amorphous InGaZnO4 (cooled at 3 K/ps), O atom (bonded to 2 In and 2 Zn; 3.67 Å from the defect) at interstitial H (charge -1; as a hydroxyl; nearest metals Ga at 2.3 Å, Zn at 2.5 Å, Zn at 2.6 Å, In at 3.0 Å and Zn at 3.1 Å) by r2SCAN (remark: such values missed their lab check; a learned potential made the glass; it may ionize in a larger cell; metals trap two of the electrons, and in HSE06 such forms are almost never as stable as charge +1) => ¹⁷O quadrupole coupling constant (C_Q) -2.18 MHz, quadrupole asymmetry parameter η 0.24